Simulation summary

Task: estimate the r²SCAN result for InGeF7 (space group P21).
Answer: maximum longitudinal piezoelectric coefficient e33* 0.26 C/m², effective d33 along the optimum direction 1.5 pC/N, maximum shear piezoelectric response d_shear 4.8 pC/N, magnitude of the piezoelectric charge constant under hydrostatic pressure 1.1 pC/N, max. longitudinal piezo voltage constant g 19.8 mV m/N and square of the maximum thickness-mode electromechanical coupling factor 1.2 %

Task: estimate the r2SCAN+rVV10 result for Nd4S3Br6 (space group C2/c).
Answer: mean onsite force constant of the neodymium atoms 124 N/m, mean onsite force constant of the sulfur atoms 116 N/m and mean onsite force constant of the bromine atoms 59 N/m

Task: estimate the r²SCAN result for Ga-jadeite (NaGaSi2O6) (evaluated at temperature T = 600 K).
Answer: lattice thermal conductivity κL in the a direction 3.0 W m⁻¹ K⁻¹, lattice thermal conductivity along [010] 3.2 W m⁻¹ K⁻¹ and lattice thermal conductivity κl in the c direction 4.9 W m⁻¹ K⁻¹

Task: estimate the r²SCAN result for Ag2BeGeSe4 (space group I-4).
Answer: static dielectric constant κ 10.6

Task: estimate the r2SCAN+rVV10 result for CdI2 (space group P-3m1, No. 164) (evaluated at temperature T = 300 K).
Answer: cubic anharmonic force as a percentage of the harmonic force at classical thermal displacements 26, percent 4-phonon contribution to τ⁻¹ of heat-carrying phonons 10 and coherences' conductivity κC as a percentage of total lattice thermal conductivity 11

Task: estimate the r²SCAN result for PdGaF6 (space group P-1, No. 2) (evaluated at temperature T = 300 K).
Answer: cubic anharmonic force as a percentage of the harmonic force at classical thermal displacements 19, percent 4-phonon contribution to τ⁻¹ of heat-carrying phonons 8 and coherences' conductivity κC as a percentage of total lattice thermal conductivity 4

Q: What does r2SCAN + spin-orbit coupling give for CaPdTe (space group P63/mmc, No. 194) (remark: The undoped crystal's own electrons and holes change the coefficient by 10 μV/K or more up to 10¹⁸ per cm³ at 300 K, up to 10¹⁹ at 600 K and up to 10²⁰ at 900 K, and the second set's often at heavier doping and lower temperature too. Those values hang on the gap, and on giving electrons and holes the same relaxation time. r2SCAN usually makes a gap too narrow. HSE06 gives these bands a gap of 0.14 eV)?
A: The σ/τ (undoped, 300 K) is 0.44 ×10¹⁸ per Ω m s, the σ/τ (undoped, 600 K) is 1.7 ×10¹⁸ per Ω m s and the σ/τ (undoped, 900 K) is 4.6 ×10¹⁸ per Ω m s.

Task: estimate the r²SCAN result for Cu2Al3 (space group P-3m1, No. 164).
Answer: mean onsite force constant of the copper atoms 112 N/m and mean onsite force constant of the aluminum atoms 118 N/m

Q: What does r²SCAN give for stillwellite-type LaGeBO5 (space group P31, No. 144) (evaluated at temperature T = 300 K)?
A: The phonon frequency below which 50% of the heat is carried is 55 1/cm and the phonon frequency below which 90% of the heat is carried is 393 1/cm.

Task: estimate the r²SCAN result for La6IrO12 (space group R-3, No. 148) (evaluated at temperature T = 300 K).
Answer: κ_lat 4.0 W m⁻¹ K⁻¹, kL (no isotope scattering) 4.0 W m⁻¹ K⁻¹, κL at 100 nm grain size 2.7 W m⁻¹ K⁻¹, lattice thermal diffusivity αL 1.9 mm²/s, volumetric heat capacity at constant volume 2.16 MJ/(m³ K) and heat-capacity-weighted anharmonic linewidth (% of frequency) 2.5

Task: estimate the r2SCAN+rVV10 and r2SCAN result for Mg2TeSe (space group Cm, No. 8).
Answer: frequency of the strongest IR mode 260 1/cm, integrated intensity of the strongest infrared absorption band 296 km/mol, summed IR intensity ΣI_IR 1104 km/mol and highest polar LO phonon frequency 322 1/cm

Q: What does r2SCAN+rVV10 give for ZnMnTeSe (space group R3m) (at 300 K)?
A: The a-axis κph within one 100 nm crystallite is 5.6 W m⁻¹ K⁻¹, the lattice contribution to the thermal conductivity along b within one grain of size 100 nm is 5.6 W m⁻¹ K⁻¹ and the intragranular κ_lat along the c axis (grain size 100 nm) is 3.9 W m⁻¹ K⁻¹.

Q: What does r2SCAN+rVV10 give for Sr4SnSe5 (space group I4, No. 79) (evaluated at temperature T = 600 K)?
A: The lattice thermal conductivity κL in the a direction is 1.5 W m⁻¹ K⁻¹, the lattice thermal conductivity along [010] is 1.5 W m⁻¹ K⁻¹ and the lattice thermal conductivity κl in the c direction is 1.5 W m⁻¹ K⁻¹.

Q: What does r²SCAN give for SrMgP2O7 (space group P21/c, No. 14)?
A: The u_rms(Sr) along a at 298 K is 0.079 Å, the root-mean-square displacement of strontium atoms along b at 298 K is 0.085 Å, the u_rms of Sr along c at 298 K is 0.095 Å, the u_rms(Mg) along a at 298 K is 0.085 Å, the root-mean-square displacement of magnesium atoms along b at 298 K is 0.077 Å and the u_rms of Mg along c at 298 K is 0.082 Å.

Q: What does r2SCAN and HSE06 give for Ca11Mn2N10 (space group Cm, No. 8)?
A: The maximum longitudinal piezoelectric coefficient e33* is 1.47 C/m², the effective d33 along the optimum direction is 35.0 pC/N, the maximum shear piezoelectric response d_shear is 83.5 pC/N, the magnitude of the piezoelectric charge constant under hydrostatic pressure is 8.7 pC/N, the max. longitudinal piezo voltage constant g is 127 mV m/N and the square of the maximum thickness-mode electromechanical coupling factor is 10.9 %.

Q: What does r²SCAN give for Ca2Pd3O8 (space group R-3m, No. 166)?
A: The distance between the nearest palladium and oxygen atoms is 2.01 Å and the distance between the nearest calcium and oxygen atoms is 2.27 Å.